Compound, Symmetry, Case, Method, Remark, Result
rutile SnO2, P4_2/mnm, "N_O–Zn_Sn complex, charge -2, spin 1/2, about C2v symmetry, nucleus: Zn with 1 N at 2.06 Å and 5 O at 2.06 to 2.14 Å, part of the defect, 2.06 Å from the atom with the most spin", HSE06, "the sign means little, as η is near 1", quadrupole coupling constant of ⁶⁷Zn 15.3 MHz; quadrupolar asymmetry parameter ηQ 1
ZnO, -, "Ag_Zn–V_Zn complex, charge -2, spin 1/2, about Cs symmetry, nucleus: Zn with 4 O at 1.89 to 2.00 Å, 2.96 Å from the atom with the most spin, mean of 2 alike", r2SCAN on HSE06 geometries, -, quadrupole coupling constant of ⁶⁷Zn -15.7 MHz; Voronoi spin population of the atom 0.004 electrons
β-Ga2O3, C2/m, "Zn on Ga's site next to Zr on Ga's site, charge +1, spin 1/2, on the Ga site with 4 O at a mean 1.84 Å and the Ga site with 6 O at a mean 2.00 Å, about C1 symmetry, nucleus: Zn with 4 O at 1.90 to 1.98 Å, part of the defect, 1.98 Å from the atom with the most spin", PBEsol on HSE06 geometries, -, quadrupole coupling constant of ⁶⁷Zn 18.6 MHz; Voronoi spin population of the atom 0.013 electrons